DFT results

CoTi<sub>2</sub>O<sub>2</sub>(PO<sub>4</sub>)<sub>2</sub> in No. 14 / r²SCAN+U / isochoric specific heat capacity (298 K): 0.659 kJ/(kg K)
strontium fluoroberyllate in No. 14 / DFT-r2SCAN / isochoric specific heat capacity (298 K): 0.672 kJ/(kg K)
CaPtF6 in P-31c / DFT-r2SCAN / isochoric specific heat capacity (298 K): 0.470 kJ/(kg K)
Ba<sub>2</sub>LaAg<sub>5</sub>S<sub>6</sub> (barium lanthanum silver sulfide) in No. 12 / DFT-r2SCAN / isochoric specific heat capacity (298 K): 0.291 kJ/(kg K)
Zn<sub>3</sub>BeS<sub>4</sub> (zinc beryllium sulfide) in No. 160 / DFT-r2SCAN / isochoric specific heat capacity (298 K): 0.519 kJ/(kg K)
Ca2SeS in R-3m / DFT-r2SCAN / isochoric specific heat capacity (298 K): 0.489 kJ/(kg K)
Ga2Si2O7 in P21/c / DFT-r2SCAN / isochoric specific heat capacity (298 K): 0.582 kJ/(kg K)
BaSrZn<sub>2</sub>O<sub>2</sub>Te<sub>2</sub> in No. 156 / DFT-r2SCAN / isochoric specific heat capacity (298 K): 0.286 kJ/(kg K)
CuSc<sub>5</sub>S<sub>8</sub> (copper scandium sulfide) in No. 216 / DFT-r2SCAN / isochoric specific heat capacity (298 K): 0.577 kJ/(kg K)
AgMoO<sub>3</sub>F in No. 11 / DFT-r2SCAN / isochoric specific heat capacity (298 K): 0.439 kJ/(kg K)
parakeldyshite (Na<sub>2</sub>ZrSi<sub>2</sub>O<sub>7</sub>) in No. 2 / DFT-r2SCAN / isochoric specific heat capacity (298 K): 0.691 kJ/(kg K)
ordered Rb<sub>0.5</sub>Li<sub>0.5</sub>F in No. 15 / DFT-r2SCAN / isochoric specific heat capacity (298 K): 0.653 kJ/(kg K)
BaInIO<sub>6</sub> in No. 149 / DFT-r2SCAN / isochoric specific heat capacity (298 K): 0.359 kJ/(kg K)
Y<sub>2</sub>ScInS<sub>6</sub> (yttrium scandium indium sulfide) in No. 146 / DFT-r2SCAN / isochoric specific heat capacity (298 K): 0.433 kJ/(kg K)
chromium thiophosphate in No. 12 / r²SCAN+rVV10 / isochoric specific heat capacity (298 K): 0.594 kJ/(kg K)
LiHgPO4 in P-421m / r²SCAN+rVV10 / isochoric specific heat capacity (298 K): 0.395 kJ/(kg K)
BaMgS<sub>2</sub> (barium magnesium sulfide) in No. 59 / r²SCAN+rVV10 / isochoric specific heat capacity (298 K): 0.407 kJ/(kg K)
Sr<sub>6</sub>BiFe(BO<sub>3</sub>)<sub>6</sub> in No. 148 / r²SCAN+U / isochoric specific heat capacity (298 K): 0.480 kJ/(kg K)
K-Ga compound KGa<sub>3</sub> in No. 119 / DFT-r2SCAN / isochoric specific heat capacity (298 K): 0.386 kJ/(kg K)
NiMnO<sub>2</sub>F<sub>2</sub> in No. 13 / r²SCAN+U / isochoric specific heat capacity (298 K): 0.619 kJ/(kg K)
BaSr2Y6O12 in P-6 / DFT-r2SCAN / isochoric specific heat capacity (298 K): 0.423 kJ/(kg K)
Sr<sub>6</sub>Se<sub>5</sub>S in No. 12 / r²SCAN+rVV10 / isochoric specific heat capacity (298 K): 0.304 kJ/(kg K)
ZrP<sub>2</sub>S<sub>7</sub> in No. 70 / r²SCAN+rVV10 / isochoric specific heat capacity (298 K): 0.554 kJ/(kg K)
AsP<sub>5</sub> in No. 8 / r²SCAN+rVV10 / isochoric specific heat capacity (298 K): 0.554 kJ/(kg K)
SrCoF5 in C2/c / r²SCAN+U / isochoric specific heat capacity (298 K): 0.621 kJ/(kg K)
LiMnF<sub>4</sub> (lithium manganese fluoride) in No. 14 / r²SCAN+U / isochoric specific heat capacity (298 K): 0.893 kJ/(kg K)
ZrGe<sub>2</sub>O<sub>6</sub> in No. 162 / DFT-r2SCAN / isochoric specific heat capacity (298 K): 0.480 kJ/(kg K)
CH<sub>5</sub>ClNO<sub>3</sub>PZn in No. 14 / r²SCAN+rVV10 / isochoric specific heat capacity (298 K): 0.753 kJ/(kg K)
Y<sub>2</sub>Cu(SO<sub>4</sub>)<sub>2</sub>(TeO<sub>3</sub>)<sub>2</sub> in No. 2 / DFT-r2SCAN / isochoric specific heat capacity (298 K): 0.471 kJ/(kg K)
EuMgH4 in Cmc21 / DFT-r2SCAN / isochoric specific heat capacity (298 K): 0.417 kJ/(kg K)
yttrium trifluoride in No. 221 / DFT-r2SCAN / isochoric specific heat capacity (298 K): 0.600 kJ/(kg K)
Na<sub>4</sub>La<sub>3</sub>CeS<sub>8</sub> (sodium lanthanum cerium sulfide) in No. 166 / r²SCAN+rVV10 / isochoric specific heat capacity (298 K): 0.415 kJ/(kg K)